Calculated properties

Formula & System & Method & Remark & Gibbs energy of the product complex relative to the separated reactants (25 °C) [kJ/mol] \\
\hline
the aqueous cleavage of the Ga-As bond of Ga(OH)2(H2O)-AsH2 (a cluster model of GaAs) by water & 3 further explicit waters, in pure water, hydrolysis & PBE0-D3(BJ)/SMD//B3LYP-D4 & this method missed its lab check; includes the metal's uptake of water; the metal may hold too few waters & 6.3 \\
wet-etch step in which aqueous OH⁻ breaks the Ge-O bond of the GeO cluster model Ge(OH)-OGeOH & 3 added explicit waters, c(etchant) = 1 mol/L, along the associative path & r²SCAN-D4/SMD//B3LYP-D4 & this method missed its lab check & -57.2 \\
the aqueous oxidation of the Ge-Ge bond of Ge(OH)2F-GeH3 (a cluster model of germanium) by peracetic acid & 3 further explicit waters, etchant at 1 mol/L, multistep oxidation & LC-ωPBE-D3(BJ)/SMD//B3LYP-D4 & this method missed its lab check & -350.4 \\
Ti–O bond cleavage in Ti(OH)₂F-OTi(OH)₃ (a cluster model of TiO₂) by F⁻ in aqueous solution & 3 additional explicit H₂O, etchant at 1 mol L⁻¹, path starting with binding of the new group at the metal center & r²SCAN-D4/SMD//B3LYP-D4 & this method missed its lab check; includes the metal's uptake of water; the metal may hold too few waters; forms with a further bridge, which can be much lower, were left out & -12.9 \\
the aqueous cleavage of the Si-O bond of Si(CH2NH2)(OH)2-OSiH3 (a cluster model of a low-k film or a silane's monolayer) by water (helped by H3PO4) & 3 further explicit waters, etchant at 1 mol/L, associative path & r²SCAN-D4/SMD//B3LYP-D4 & this method missed its lab check & -21.9 \\
the aqueous cleavage of the Si-O bond of Si(OH)3-OAs(OH)2 (a cluster model of arsenic-doped oxide) by HF with H3PO4 & 3 further explicit waters, etchant at 1 mol/L, its parts already together, associative path & r²SCAN-D4/SMD//B3LYP-D4 & this method missed its lab check & -13.8 \\
the aqueous cleavage of the Si-O bond of SiF3-OSiH3 (a cluster model of SiO2) by acid hydrolysis with H3O⁺ & 4 further explicit waters, etchant at 1 mol/L, associative path & PBE0-D3(BJ)/SMD//B3LYP-D4 & this method missed its lab check; probably too high, as the hydronium must stay beside the bond & 41.8 \\
aqueous cleavage of the Si-N bond of Si(OSi(OH)3)(OH)2-NHSiH3 (a cluster model of nitride with silica on it) by HO2⁻ (keeping its O-O bond) & 3 added explicit waters, c(etchant) = 1 mol/L, along the associative path & ωB97M-V/SMD//B3LYP-D4 & this method missed its lab check & -32.8 \\
aqueous cleavage of the Si-Sb bond of SiF3-SbH2 (a cluster model of antimony-doped silicon) by water & in neat water with 3 additional explicit waters, associative route & ωB97M-V/SMD//B3LYP-D4 & this method missed its lab check & -59.0 \\